[PET-OMat-S (machine-learned potential)] SnGeSiN4 (space group Imma): energy of formation = -0.10 eV per atom
[HSE] Be2Sn2PAs3 (space group C2, #5), (001) plane strained biaxially by +1.5%: lowest optical phonon at the zone centre (negative if imaginary) = 90.12 cm⁻¹
[HSE] CuInSb (space group P3m1, #156): calculated band gap = 0.00 eV
[DFT-LDA] MgHgZnSSe2 (space group Cc): mean electron mass = 0.10 electron masses